VPd3Cu2 (P4/mmm) by r2SCAN meta-GGA => formation energy -0.16 eV per atom
RhAu7 (No. 225) by HSE06 hybrid DFT => average DOS within approximately ±0.4 eV of the Fermi level 0.418 states/eV per atom